1. NiCu in P-6m2, (11-20) face, 8.6 Å film: DFT-PBE (remark: doubtful) spin polarisation near the Fermi level -43.10 %
2. AlBNSb in P3m1, (11-20) face, 5.1 Å film: r²SCAN+rVV10 ionization potential 4.64 eV